* CCC adsorbed on the Ru (101̄1) facet: rev-vdW-DF2 nearest surface Ru distance from adsorbate C 2.10 Å, r(C–C) within the adsorbate 1.41 Å